Computed values

crystal & symmetry & case & method & remark & result \\
\hline
MnMo3Ga4 & P4/mmm & - & r2SCAN & not the ground state & calculated band gap 0.00 eV \\
InZrN2 & P4/mmm & on the lattice of YZrN2 & PBEsol & - & Debye characteristic temperature from elastic data 435.6 K \\